Simulation summary

Crystal	Symmetry	System	Functional	Remark	Result
WHf3Se5Te3	P3m1	-	HSE06	-	calculated bandgap energy 0.00 eV
K2LiGaF6	Fm-3m	-	PBEsol	without LO-TO splitting	highest-frequency Γ mode without LO–TO splitting 525 1/cm
GaMg3	Pm-3m	-	PET-OMAD-S (machine-learned potential)	-	ΔEf -0.08 eV atom⁻¹
NaH2SI	Pmma	-	PBEsol	-	volume per atom 23.4 Å³ per atom
BiAgF4	I41/amd	+1.6% biaxial strain in the (001) plane	HSE06	-	strain component in the direction normal to (001) -1.273 %
Ca2ScIO6	R3	-	PBEsol	-	static dielectric constant 69.6
CaInVF6	P312	-2.25% uniaxial strain along [0001], other dimensions held	PBEsol	doubtful: the gap is so narrow that the bands may be crossed or inverted	calculated bandgap energy 0.05 eV
V4GeSn3	Amm2	-	MACE-MPA-0 (machine-learned potential)	-	ΔEf 0.31 eV atom⁻¹
Sr3Ba3P3I2Cl	Cm	-	PBEsol	-	volume per atom 34.6 Å³ per atom
K3Rb3TeS2Se3	R3	+1.5% uniaxial strain along [1-100], other dimensions held	LDA	-	calculated bandgap energy 0.61 eV
Zn2In7	P-31m	-	HSE06	doubtful	electronic density of states near the Fermi level (within about 0.2 eV) 0.313 states/eV per atom
AuCaO2	C2/m	on the lattice of SrAuO2	PBEsol	without LO-TO splitting	highest-frequency Γ mode without LO–TO splitting 549 1/cm
KH4WNS4	I-4	-	HSE06+D3	-	calculated density 2.764 g cm⁻³; avg. NN distance rNN 1.759 Å; a 7.491 Å; c lattice constant 7.907 Å; average of the 4 shortest interatomic distances from the K site 3.263 Å
CuScSe2	P-3m1	-	vdW-DF3-opt2	-	volume per atom 19.0 Å³ per atom
Mg2NaCsAsP	Imm2	-	r²SCAN	-	one-third of the trace of the high-frequency dielectric tensor 5.911; directionally averaged long-wavelength refractive index 2.431
VZr2B4	Immm	+2.4% biaxial strain in the (001) plane	TM	-	electronic density of states near the Fermi level (within about 0.2 eV) 0.497 states/eV per atom; E(ε) − E(0) 15.32 meV per atom; mean biaxial stress (tension positive) 9.302 GPa
AlTi3C	Pm-3m	-	HSE03	-	calculated bandgap energy 0.00 eV
ZnCoZr	Cmcm	-1.6% uniaxial strain along [001]	LDA	-	electronic density of states near the Fermi level (within about 0.2 eV) 0.591 states/eV per atom; E(ε) − E(0) 1.856 meV per atom; applied uniaxial stress (σ > 0 for tension) -2.563 GPa
Sr2CaAg3	P4/mmm	-	PBEsol	-	electronic density of states near the Fermi level (within about 0.2 eV) 0.754 states/eV per atom; Hill shear modulus 15.12 GPa; Young's modulus (Voigt–Reuss–Hill average) 39.64 GPa; elastic modulus C11 49.77 GPa; elastic modulus C12 25.41 GPa; elastic modulus C13 28.34 GPa
InSc2LaN4	I4/mmm	-	GW (G0W0@HSE06)	-	calculated bandgap energy 1.05 eV
Y4BNS2	P2/m	-	HISS	-	volume per atom 19.0 Å³ per atom
Hg3As2I2	P-1	-	rVV10	doubtful: it relaxed to a cell whose proportions differ from the given one's by over 8%	bulk modulus B0 24 GPa
CuPd2Sc3	P4/mmm	-	PBEsol	-	out-of-plane (c-axis) ρλ product 13.32 10⁻¹⁶ Ω m²; Poisson's ratio (Voigt–Reuss–Hill average) 0.319; longitudinal wave velocity of the polycrystalline aggregate 5.174 km s⁻¹; transverse acoustic velocity vT in polycrystalline form 2.668 km s⁻¹; Debye temperature ΘD from the average sound velocity 345.0 K
Cu2Ca2SbAs	Imma	-	r2SCAN+SOC	-	ΔEf -0.78 eV atom⁻¹